Computed values

Task: estimate the rev-vdW-DF2 result for Mo((CH3)3CN)(N(CH3)2) adsorbed on Si-terminated hexagonal MoSi2(10-11).
Answer: shortest interfacial Mo–Si bond, adsorbate Mo to surface Si 2.39 angstrom, shortest bond from adsorbate Mo to surface Mo 2.59 angstrom, shortest interfacial N–Si bond, adsorbate N to surface Si 1.81 angstrom, shortest interfacial N–Mo bond, adsorbate N to surface Mo 2.26 angstrom, r(Mo–C) within the adsorbate 2.61 angstrom and longest C-C bond length in the adsorbate 1.54 angstrom